Calculated properties

Compound; Method; Remark; Rh-C distance in the transition state (breaking bond) [Å]; Net Bader charge on the adsorbate in the transition state [e]; Zero-point correction to the forward barrier [eV]
reaction Rh(CH2CHCHCH2)(Cp)* → Rh(CH2CHCHCH2)* + (Cp)* on Rh(111); rev-vdW-DF2; the saddle has no imaginary mode on a rigid slab; 2.68; 0.07; 0.00